[optB86b-vdW] a parallel bilayer of WSi2N4 in AbBcBbA BcCaCcB stacking, under a vertical pressure of 8 GPa, sites lettered from the bottom, anions in capitals (remark: not checked against measurements): valence band maximum with respect to the top-surface vacuum level = -4.734 eV, EC − E_vac,top = -3.164 eV
[PBEsol with spin-orbit coupling] NbOFCl monolayer, NbOI2 structure type, alternately Cl- and F-bridged, dimerized across Cl, relaxed from a polar start (remark: not checked against measurements; another form is lower than the polar one): valence band maximum relative to the vacuum above (at X) = -5.632 eV, Y-valley conduction band edge Ec relative to the vacuum level on the upper side = -5.037 eV
[HSE06 on r2SCAN+rVV10 geometries] an NbOI2-type monolayer of HfOCl2, relaxed from a polar start (remark: not checked against measurements; it has no polar well; another form is lower than the polar one): absolute Γ-point VBM position (referenced to the vacuum above) = -8.129 eV, CBM at Γ vs. vacuum (top surface) = -4.055 eV
[optB86b-vdW] a bilayer of MoSiGeN4 (N-Ge-N-Mo-N-Si-N from the bottom) on MoSi2N4 in AbBcBbA BaAcAaB stacking, sites lettered from the bottom, anions in capitals, strained to a common lattice (remark: not checked against measurements): valence band maximum with respect to the top-surface vacuum level = -4.818 eV, EC − E_vac,top = -3.899 eV
[optB86b-vdW] a bilayer of GaSe-type GaInSe2 (Se-Ga-In-Se from the bottom) on GaSe-type GaInSe2 (Se-In-Ga-Se from the bottom) in AbbA BccB stacking, sites lettered from the bottom, anions in capitals (remark: not checked against measurements): valence band maximum with respect to the top-surface vacuum level = -5.864 eV, EC − E_vac,top = -4.838 eV
[LDA] bilayer of boron phosphide on MoSSe (S-Mo-Se from the bottom) in AbA Bc stacking, anion positions in capital letters, lowest plane first, strained to remove the lattice mismatch (remark: not checked against measurements): valence band maximum with respect to the top-surface vacuum level = -5.371 eV, EC − E_vac,top = -4.580 eV
[HSE06 on r2SCAN+rVV10 geometries] a 6-layer stack of WSe2 in AbA BcB AbA CaC BcB CaC stacking, sites lettered from the bottom, anions in capitals (remark: not checked against measurements): absolute Γ-point VBM position (referenced to the vacuum above) = -5.181 eV, layer 1 character of the valence-band maximum (bottom layer = 1) = 9 %, layer 2 character of the valence-band maximum (bottom layer = 1) = 38 %, layer 3 character of the valence-band maximum (bottom layer = 1) = 35 %, layer 4 character of the valence-band maximum (bottom layer = 1) = 14 %, layer 5 character of the valence-band maximum (bottom layer = 1) = 3 %
[HSE06 on r2SCAN+rVV10 geometries] vdW heterobilayer (top layer MgCl2, bottom layer PtSe2, 0° twist, AbC BcA stacking), anion positions in capital letters, lowest plane first, strained to remove the lattice mismatch (remark: not checked against measurements): absolute Γ-point VBM position (referenced to the vacuum above) = -5.916 eV, layer 1 character of the valence-band maximum (bottom layer = 1) = 100 %, layer 2 character of the valence-band maximum (bottom layer = 1) = 0.00 %, energy of the conduction band bottom at 0.44 of the Γ-to-M distance, measured from the vacuum level above = -4.012 eV, proportion of the conduction-band-edge state localised in layer 1 from the bottom = 99 %, proportion of the conduction-band-edge state localised in layer 2 from the bottom = 1 %
[HSE06 on r2SCAN+rVV10 geometries] antiparallel bilayer of CdI2-type ZnBr2 on GaSe in AbbA BaC stacking, anion positions in capital letters, lowest plane first, strained to remove the lattice mismatch (remark: not checked against measurements): VBM relative to the vacuum level above (at 0.21 of the way from Γ to K) = -6.235 eV, layer 1 character of the valence-band maximum (bottom layer = 1) = 96 %, layer 2 character of the valence-band maximum (bottom layer = 1) = 4 %, CBM at Γ vs. vacuum (top surface) = -3.307 eV, proportion of the conduction-band-edge state localised in layer 1 from the bottom = 83 %, proportion of the conduction-band-edge state localised in layer 2 from the bottom = 17 %
[optB86b-vdW] a 4-layer stack of GaS in AbbA CaaC AbbA BaaB stacking, sites lettered from the bottom, anions in capitals (remark: not checked against measurements): valence band maximum with respect to the top-surface vacuum level = -5.901 eV, EC − E_vac,top = -4.103 eV
[HSE06 on r2SCAN+rVV10 geometries] 4L GaSe (stacking sequence AbbA CaaC AccA CbbC, from the bottom), sites labeled bottom to top, uppercase for anions and lowercase for cations (remark: not checked against measurements): E_VBM − E_vac(top) at 0.08 of the way from Γ to M = -5.744 eV, layer 1 character of the valence-band maximum (bottom layer = 1) = 14 %, layer 2 character of the valence-band maximum (bottom layer = 1) = 36 %, layer 3 character of the valence-band maximum (bottom layer = 1) = 36 %, layer 4 character of the valence-band maximum (bottom layer = 1) = 14 %, CBM at Γ vs. vacuum (top surface) = -3.609 eV
[rev-vdW-DF2 with spin-orbit coupling] a bilayer of PtSSe (Se-Pt-S from the bottom) on H-MoTe2 in AbA BaC stacking, sites lettered from the bottom, anions in capitals, strained to a common lattice (remark: not checked against measurements): VBM at K relative to the vacuum level above = -5.902 eV, layer 1 character of the valence-band maximum (bottom layer = 1) = 98 %, layer 2 character of the valence-band maximum (bottom layer = 1) = 2 %, E_CBM(0.70 Γ→K) − E_vac (top side) = -5.166 eV, proportion of the conduction-band-edge state localised in layer 1 from the bottom = 16 %, proportion of the conduction-band-edge state localised in layer 2 from the bottom = 84 %
[rev-vdW-DF2 with spin-orbit coupling] monolayer of ZrS2 atop a polar In2Te3 monolayer isostructural with α-In2Se3, 2×2 overlayer on a (√3×√3)R30° polar substrate strained to fit, tetrahedral side up, substrate P↑ (toward ZrS2) (remark: not checked against measurements; rough, as the gap is nearly or fully closed): valence band maximum relative to the vacuum above (at 0.27 of the way from Γ to K in the supercell's folded zone) = -5.418 eV, layer 1 character of the valence-band maximum (bottom layer = 1) = 5 %, layer 2 character of the valence-band maximum (bottom layer = 1) = 95 %, conduction band minimum at the supercell Γ point relative to the vacuum level above = -5.525 eV, proportion of the conduction-band-edge state localised in layer 1 from the bottom = 91 %, proportion of the conduction-band-edge state localised in layer 2 from the bottom = 9 %
[optB86b-vdW] bilayer of BiTeCl (Te-Bi-Cl from the bottom) on BiTeCl (Cl-Bi-Te from the bottom) in AcB AcB stacking, sites labeled bottom to top, uppercase for anions and lowercase for cations (remark: not checked against measurements): valence band maximum with respect to the top-surface vacuum level = -6.472 eV, EC − E_vac,top = -5.211 eV
[rev-vdW-DF2 with spin-orbit coupling] stack of two WSSe monolayers with opposing dipoles (Se-W-S/S-W-Se) in the AbA BcB arrangement, 1 GPa pressure applied perpendicular to the layers, first letter is the lowest site, anion sites in capitals (remark: not checked against measurements): absolute Γ-point VBM position (referenced to the vacuum above) = -4.688 eV, layer 1 character of the valence-band maximum (bottom layer = 1) = 46 %, layer 2 character of the valence-band maximum (bottom layer = 1) = 54 %, E_CBM(0.55 Γ→K) − E_vac (top side) = -3.814 eV, proportion of the conduction-band-edge state localised in layer 1 from the bottom = 67 %, proportion of the conduction-band-edge state localised in layer 2 from the bottom = 33 %
[rev-vdW-DF2] bilayer of GaSe-type GaInS2 (S-Ga-In-S from the bottom) on SnSe2 in AbC BaaB stacking, anion positions in capital letters, lowest plane first, strained to remove the lattice mismatch (remark: not checked against measurements): valence band maximum with respect to the top-surface vacuum level = -6.330 eV, EC − E_vac,top = -5.726 eV
[rev-vdW-DF2] monolayer SnSe2 on a polar monolayer of α-In2Se3-type Al2Se3, 1×1 on 1×1 cells, the polar layer strained to fit, the polar layer's dipole towards SnSe2, which lies on its fourfold side (remark: not checked against measurements; rough, as the gap is nearly or fully closed): valence band maximum with respect to the top-surface vacuum level = -5.447 eV, EC − E_vac,top = -5.442 eV
[optB86b-vdW] heterobilayer of PtSSe over PtS2, stacked AbC AcB, with atomic planes S, Pt, Se from the bottom up in the upper layer, anion positions in capital letters, lowest plane first, strained to remove the lattice mismatch (remark: not checked against measurements): valence band maximum with respect to the top-surface vacuum level = -5.139 eV, EC − E_vac,top = -4.307 eV
[r2SCAN+rVV10] 5-layer stack of InSe in AbbA BccB CaaC AbbA CaaC stacking, sites labeled bottom to top, uppercase for anions and lowercase for cations (remark: not checked against measurements): VBM relative to the vacuum level above (at 0.07 of the way from Γ to K) = -5.674 eV, layer 1 character of the valence-band maximum (bottom layer = 1) = 10 %, layer 2 character of the valence-band maximum (bottom layer = 1) = 25 %, layer 3 character of the valence-band maximum (bottom layer = 1) = 31 %, layer 4 character of the valence-band maximum (bottom layer = 1) = 24 %, layer 5 character of the valence-band maximum (bottom layer = 1) = 10 %
[optB86b-vdW] a bilayer of HfSSe (Se-Hf-S from the bottom) on SnS2 in AbC AcB stacking, sites lettered from the bottom, anions in capitals, strained to a common lattice (remark: not checked against measurements): valence band maximum with respect to the top-surface vacuum level = -5.858 eV, EC − E_vac,top = -5.327 eV
[optB86b-vdW] parallel bilayer of Bi2Te3 in AbCaB CaBcA stacking, sites labeled bottom to top, uppercase for anions and lowercase for cations (remark: not checked against measurements): valence band maximum with respect to the top-surface vacuum level = -5.158 eV, EC − E_vac,top = -4.550 eV
[HSE06 on r2SCAN+rVV10 geometries] PtSSe (S-Pt-Se from the bottom) on HfS2 bilayer with the HfS2 layer on AbC and the PtSSe layer on BcA sites, anion positions in capital letters, lowest plane first, strained to remove the lattice mismatch (remark: not checked against measurements): VBM relative to the vacuum level above (at 0.24 of the way from Γ to K) = -5.991 eV, layer 1 character of the valence-band maximum (bottom layer = 1) = 20 %, layer 2 character of the valence-band maximum (bottom layer = 1) = 80 %, conduction band minimum at M relative to the top vacuum level = -4.209 eV, proportion of the conduction-band-edge state localised in layer 1 from the bottom = 100 %, proportion of the conduction-band-edge state localised in layer 2 from the bottom = 0.00 %
[r2SCAN+rVV10] a parallel bilayer of MgBr2 in AbC AbC stacking, sites lettered from the bottom, anions in capitals (remark: not checked against measurements): absolute Γ-point VBM position (referenced to the vacuum above) = -7.723 eV, layer 1 character of the valence-band maximum (bottom layer = 1) = 50 %, layer 2 character of the valence-band maximum (bottom layer = 1) = 50 %, CBM at Γ vs. vacuum (top surface) = -2.203 eV, proportion of the conduction-band-edge state localised in layer 1 from the bottom = 50 %, proportion of the conduction-band-edge state localised in layer 2 from the bottom = 50 %
[LDA] bilayer of GaSe-type GaInS2 (S-In-Ga-S from the bottom) on PtSe2 in AbC BaaB stacking, anion positions in capital letters, lowest plane first, strained to remove the lattice mismatch (remark: not checked against measurements): valence band maximum with respect to the top-surface vacuum level = -5.348 eV, EC − E_vac,top = -4.222 eV